At the r2SCAN+SOC level, C14 Laves phase KAu2 in P6_3/mmc (cell and coordinates from the r²SCAN meta-GGA) shows a product ρλ of resistivity and mean free path (constant mean free path, along a) of 20.6 ×10⁻¹⁶ Ω m², a product ρλ of resistivity and mean free path (constant mean free path, along c) of 21.1 ×10⁻¹⁶ Ω m² and a product ρλ of resistivity and mean free path (constant mean free path, from the conductivity's mean over directions) of 20.8 ×10⁻¹⁶ Ω m². According to PBE0-D3(BJ), gaseous [Y(NH2)3]2 has a dipole moment of 0.02 D, a HOMO energy of -6.15 eV, a theoretical HOMO-LUMO gap of 5.26 eV, a zero-point energy of 394.4 kJ/mol, a standard entropy at 298 K of 499 J/(mol K) and a harmonic wavenumber of the strongest infrared band of 635 cm-1. At the r2SCAN+rVV10 level, a surface O atom (bonded to H and 3 Al; 0.1 Å below the adsorbate-free surface's top heavy atom) beside reacted HCl (split into Cl (on Al) and H (on O)) on bare α-Al2O3 (0001) substrate (at a coverage of 0.73/nm²) (remark: other products may be lower) shows a bond length O-H of 0.97 Å, a shortest bond length O-Al of 1.87 Å and a longest bond length O-Al of 2.08 Å. At the r2SCAN ΔSCF on r2SCAN+rVV10 geometries level, a C atom (in C3H6O2; bonded to 2 H and 2 C) of reacted EtCOOH (inserted into a surface Si-Si bond) on Cl-terminated Si(100)-(2×1) (one Cl per dimer atom) (at a coverage of 0.85/nm²) (remark: other products may be lower) shows a core-level C 1s binding energy (from the vacuum level of the adsorbate-free surface, calibrated to one measured line) of 290.19 eV. According to LC-ωPBE-D3(BJ)/SMD//B3LYP-D4, aqueous-phase scission of the silicon–oxygen bond in Si(OSiH3)(OH)2-OSiH3 (a molecular model for SiO2) by the H2PO4⁻ ion (3 additional explicit water molecules, 1 M etchant, associative mechanism) (remark: this method missed its lab check; the change with temperature is unreliable) has a log10 of the Eyring rate per bond in s⁻¹ (80 °C, 1 mol/L of etchant) of 3.1 and a log10 of the Eyring rate per bond in s⁻¹ (160 °C, 1 mol/L of etchant) of 2.9. At the r2SCAN+rVV10 with PBEsol's Born charges and ε∞ level, (Ga, Sb) co-doped anatase TiO2 (2 Ga_Ti + 2 Sb_Ti in 8 f.u.) (lowest in energy of the arrangements tried, relaxed to σ_ij = 0, P2 space group, ideal anatase frame with a ≤ b, one domain, fixed-strain response at 0 K) (remark: this method missed its lab check) shows a permittivity between fields of ±1 MV/cm (along b) of 20.4, a polarization induced by 1 MV/cm (along b) of 1.72 μC/cm² and an energy density stored at 1 MV/cm (along b) of 0.86 J/cm³. According to LAK on r2SCAN geometries, an O atom (bonded to 1 In and 2 Zn; 3.60 Å from the defect) at interstitial H (charge -1; as H on metal; nearest metals Zn at 1.6 Å, In at 2.1 Å, Zn at 2.6 Å, Zn at 3.2 Å and Zn at 3.2 Å) in amorphous oxide of In and Zn in the atomic ratio 1:5 (remark: such values missed their lab check; a learned potential made the glass; usually not the lowest form at this charge; the sign means little, as η is near 1) has a quadrupole coupling C_Q of ¹⁷O of 3.39 MHz. At the B3LYP-D4/C-PCM with no outer waters level, the [Ge(C6H5O7)(OH)2(H2O)]⁻ anion in water (octahedral, singlet, ligand bound by 1 alcohol O and 2 carboxyl O, protonated at carboxyl O; ligand, in any protonation state: citrate) shows a bond length from Ge to the ligand's alcohol O of 1.880 Å, a shortest bond length from Ge to the ligand's carboxyl O of 1.934 Å, a longest bond length from Ge to the ligand's carboxyl O of 1.970 Å, a bond length from Ge to hydroxide of 1.820 Å and a bond length from Ge to water of 2.144 Å. At the DFT-r2SCAN level, the Si adatom on Si/Ti-terminated C54 TiSi2(100) (ideal cut, with a the shortest axis and c the longest) (remark: this method missed its lab check on pure metals' adatoms; a lower path may exist; this ideal face wouldn't be stable in equilibrium; the path runs obliquely to this direction) shows a migration barrier (along [0-11]) of 1.35 eV and a migration barrier (across [0-11]) of 1.35 eV. According to transition-state theory on rev-vdW-DF2//r2SCAN+rVV10, the reaction Ru(EtCp)2 → Ru(EtCp)* + EtCp* (Ru(EtCp)2 = bis(ethylcyclopentadienyl)ruthenium) at a full inhibitor layer of 3-hexyne (bound by hexyne → C6H9* + ½ H2; 2.7 per nm²) on bare Cu(111) (1.48 nm² cell, gas at 10 Pa) (remark: not checked against measurements; a surface atom is drawn up, over an unknown barrier; from a constrained structure, not a true saddle; the final products' energy is unknown; with estimated vibrations) has a log10 of the net rate per site in s⁻¹, ignoring competing reactions (150 °C) of -37.2, a log10 of the net rate per site in s⁻¹, ignoring competing reactions (250 °C) of -30.2 and a log10 of the net rate per site in s⁻¹, ignoring competing reactions (350 °C) of -25.4. According to HSE06 on r2SCAN geometries, an O atom (bonded to 2 Ga and 1 Zn; 3.72 Å from the defect) at an O vacancy (charge +2; the missing O was bonded to 1 Ga and 2 Zn; nearest metals Zn at 2.2 Å, Zn at 2.4 Å, Ga at 2.5 Å, Ga at 2.7 Å and Ga at 2.7 Å) in amorphous InGaZnO4 (cooled at 270 K/ps) (remark: such values missed their lab check; a learned potential made the glass; includes a lasting rearrangement of the glass) has a quadrupole coupling C_Q of ¹⁷O of 4.61 MHz. At the DFT-PBEsol level, polar orthorhombic (Pca21) ZrO2 with Ti on 6.25% of the cation sites ((001)-oriented film, ε = +1% (biaxial), one Zr30Ti2O64 special quasirandom structure, monodomain, x1 along the long cell axis, x3 along P referenced to fluorite) (remark: not checked against measurements) shows a piezoelectric constant d33,f of a clamped film (along its normal) of -6.48 pm/V. According to r2SCAN with HSE06 band edges, hafnium replacing silicon (Hf_Si) in low quartz (SiO2) (remark: the carriers may be the host's own) has a lowest stable charge of -2 e. According to RPBE//rev-vdW-DF2, the reaction 2 NH2* → NH3* + NH* on Hf/N-terminated HfN(100) (remark: the program warned about an electronic state; the top lies below the separated reactants or products) has an activation barrier from the separately adsorbed reactants of 0.53 eV. At the DFT-r2SCAN level, nitrogen substituting for oxygen in amorphous indium gallium oxide with In:Ga = 1:2 (Ga–O bond distances of 1.86, 1.87 and 2.06 Å at this oxygen site before the defect is introduced) (remark: a learned potential made the glass; not checked against measurements, and a related check on crystals missed; one site in one model) shows a transition level above valence band (+1/-1) of 0.85 eV. At the r2SCAN+rVV10 level, CH2/monolayer MoS2, freestanding (non-dissociative adsorption, θ = 0.72 nm⁻²) (remark: not checked against measurements) shows an adsorption energy (negative if bound) of -1.78 eV.